DFT results

Calculations on vanadium on the Si site in beta-Si3N4 (defects of charge +1 at 1×10²⁰ cm⁻³, no scattering by free electrons or holes, mean over crystal directions) with HSE06 (partly with r2SCAN force constants) + T-matrix and Boltzmann transport (remark: the same calculation in r2SCAN missed its lab check on dopants that give free carriers; the defect's scattering is probably a little low; this method makes the pure crystal's conductivity far too high; a defect's relative effect may be much too large) yield a relative lowering of the 300 K lattice thermal conductivity of 39 %.